## delafossite CuInO₂ in R3̄m, No. 166, W incorporated on the Cu sublattice, 1 of 7 replaced
SOGGA results
remark: doubtful
net spin moment of the cell: 1.095 μB

## Na3POS3 in Cmc21, N substituting for O, 1 in 4
DFT (r2SCAN) results
net spin moment of the cell: 1 μB
largest spin moment on one atom: 0.486 μB

## AlPSiS, neutral Si vacancy in a sheet, 48-atom cell
WC results
net spin moment of the cell: 2 μB
largest spin moment on one atom: 0.264 μB

## Ga₃In₃N₈Sc₂ in Cm, No. 8, neutral Ga vacancy (site 3 of 3), calculated in a cell of 32 atoms
DFT (r2SCAN) results
remark: doubtful: the cell, or its vacuum, may be too small for this result
net spin moment of the cell: 1 μB
largest spin moment on one atom: 0.571 μB

## GaSe in P6̄m2, No. 187, Mg incorporated on the Ga sublattice (site 1 of 2), 1 of 16 replaced
CAM-B3LYP results
remark: doubtful
net spin moment of the cell: 0.500 μB
largest spin moment on one atom: 0.110 μB

## Hf2ZrNi4Sb4 in I-42m, Co substituting for Ni, 1 in 16
DFT-PBEsol results
remark: doubtful: the moment doesn't fit the electron count, so bands are partly filled on this k-mesh
net spin moment of the cell: 0.553 μB
largest spin moment on one atom: 0.313 μB

## Mg₃O₄V in Pm3̄m, No. 221, Cr incorporated on the vanadium sublattice, 1 of 4 replaced
r2SCAN-L results
net spin moment of the cell: 1 μB
largest spin moment on one atom: 3.538 μB

## S₂Se₂SnZr in P3̄m1, No. 164, Sb incorporated on the Sn sublattice, 1 of 4 replaced
r2SCAN+D3(BJ) results
remark: doubtful: the moment doesn't fit the electron count, so bands are partly filled on this k-mesh
net spin moment of the cell: 0.556 μB
largest spin moment on one atom: 0.089 μB

## La6P3As2Bi in P-1, neutral As vacancy, 36-atom cell
r2SCAN+D3(BJ) results
remark: doubtful: the moment doesn't fit the electron count, so bands are partly filled on this k-mesh
net spin moment of the cell: 1.172 μB
largest spin moment on one atom: 0.039 μB

## Pb2SnSeTe2 in P3m1, neutral Se-on-Sn antisite, 24-atom cell
rSCAN results
net spin moment of the cell: 1.992 μB
largest spin moment on one atom: 0.534 μB

## rhombohedral LiNbO₃ in R3c, No. 161, Cd incorporated on the Nb sublattice, 1 of 8 replaced
DFT (r2SCAN) results
net spin moment of the cell: 3 μB
largest spin moment on one atom: 0.752 μB

## OZn in P3m1, No. 156, Cu incorporated on the Zn sublattice, 1 of 18 replaced
optB88-vdW results
net spin moment of the cell: 1 μB
largest spin moment on one atom: 0.548 μB

## Sc2S3 in Fddd, Sb substituting for S (site 2 of 2), 1 in 24
AM05 results
remark: doubtful
net spin moment of the cell: 0.422 μB
largest spin moment on one atom: 0.102 μB

## As₂In₃P in P6₃mc, No. 186, neutral As vacancy (site 1 of 2), calculated in a cell of 36 atoms
SCAN0 results
net spin moment of the cell: 1 μB
largest spin moment on one atom: 0.097 μB

## K₃NiO₂ in P4₁2₁2, No. 92, neutral H interstitial defect, calculated in a cell of 24 atoms
DFT (r2SCAN) results
net spin moment of the cell: 5 μB
largest spin moment on one atom: 1.268 μB

## CaO₂V in C2/m, No. 12, Ti incorporated on the vanadium sublattice, 1 of 8 replaced
hybrid DFT (HSE06) results
remark: doubtful
net spin moment of the cell: 1 μB

## Mg₂O₄Si in Cmc2₁, No. 36, Re incorporated on the Mg sublattice (4-fold site), 1 of 12 replaced
r2SCAN+D3(BJ) results
net spin moment of the cell: 3 μB
largest spin moment on one atom: 1.647 μB

## 2H-S₂W, Si incorporated on the S sublattice, 1 of 16 replaced
rev-vdW-DF2 results
remark: doubtful
net spin moment of the cell: 0.367 μB
largest spin moment on one atom: 0.092 μB

## GeO₆Ti₂ in P4₂/mnm, No. 136, Sb incorporated on the Ti sublattice, 1 of 8 replaced
hybrid DFT (HSE06) results
remark: doubtful
net spin moment of the cell: 1 μB

## Ba3SiO5 in I4/mcm, Co substituting for Si, 1 in 4
LDA+U results
net spin moment of the cell: 5 μB
largest spin moment on one atom: 3.036 μB

## MgS₃Te₃Zn₅ in P3m1, No. 156, neutral Zn vacancy (site 1 of 5), calculated in a cell of 36 atoms
DFT (r2SCAN) results
remark: doubtful
net spin moment of the cell: 0.294 μB
largest spin moment on one atom: 0.053 μB

## NaFeS2O8 in C2/m, Mn substituting for Fe, 1 in 4
DFT-PBEsol results
remark: not the ground state; doubtful: the moment doesn't fit the electron count, so bands are partly filled on this k-mesh
net spin moment of the cell: 18.61 μB
largest spin moment on one atom: 3.902 μB

## O₁₂Y₄Zr₃ in P1̄, No. 2, Ta incorporated on the Zr sublattice (site 2 of 2), 1 of 6 replaced
optB88-vdW results
net spin moment of the cell: 1 μB
largest spin moment on one atom: 0.557 μB

## Bi₂BrClO₂ in P4mm, No. 99, Hf incorporated on the Bi sublattice (site 2 of 2), 1 of 8 replaced
rev-vdW-DF2 results
remark: doubtful
net spin moment of the cell: 0.209 μB
largest spin moment on one atom: 0.023 μB